## amorphous Si3N4 with 4.3 F and 4.3 NH per nm², band of the Si-F stretch of F bonded to Si (the higher in wavenumber of 2 such; one mode per cell), 1.2 nm² cell
rev-vdW-DF2 results
remark: not checked against measurements; one small patch, and a learned potential made the glass
IR intensity per cell with the field normal to the surface: 120 km/mol

## outward S diffusion at Ti5Si3(0001) (Si/Ti termination), 2.1 S atoms/nm², from its most stable site 2.15 to 4.3 Å deep to that up to 2.15 Å deep
RPBE + harmonic transition-state theory on rescaled rev-vdW-DF2 geometries and vibrations results
remark: not checked against measurements
log10 of the rate coefficient in 1/s at 200 °C: -25.2
log10 of the rate coefficient in 1/s at 300 °C: -18.5
log10 of the rate coefficient in 1/s at 400 °C: -13.9